## Cr4HfVC4 [C2/m]
GGA-PBE results
total magnetic moment per atom: 0.07 μB per atom

## CoBr2, sheet
GGA-PBEsol results
total magnetic moment per atom: 1.00 μB per atom

## TiF3, sheet, +1% biaxial strain in its plane
GGA-PBEsol results
remark: doubtful: a reported test of magnetic order or of stability may not show what is said of it
total magnetic moment per atom: 0.25 μB per atom

## MnTe [Cmc21]
GGA-PBE results
total magnetic moment per atom: 0.00 μB per atom

## Sr4MnTaO8 [Cmmm]
r2SCAN meta-GGA results
total magnetic moment per atom: 0.00 μB per atom

## FePdCo<sub>2</sub> [No. 139], (001) in-plane biaxial strain of +2.4%
r2SCAN+rVV10 results
total magnetic moment per atom: 1.78 μB per atom

## EuPb<sub>3</sub> [No. 123]
WC results
total magnetic moment per atom: 0.00 μB per atom

## LiTiC<sub>2</sub>O<sub>6</sub> [No. 155]
DFT-LDA results
total magnetic moment per atom: 0.10 μB per atom

## Ta<sub>4</sub>MnZn<sub>3</sub>Al<sub>4</sub> [No. 38]
GGA-PBE results
total magnetic moment per atom: 0.21 μB per atom

## GdZrBi<sub>4</sub> [No. 58]
PBE+U results
total magnetic moment per atom: 1.19 μB per atom

## Y<sub>2</sub>MnSe<sub>4</sub> [No. 156], under 1.5 GPa
GGA-PBE results
total magnetic moment per atom: 0.71 μB per atom

## NiBr<sub>2</sub> [No. 166], ε<sub>biax</sub> = +2.4% in the (0001) plane, all other strains zero
GGA-PBE results
total magnetic moment per atom: 0.67 μB per atom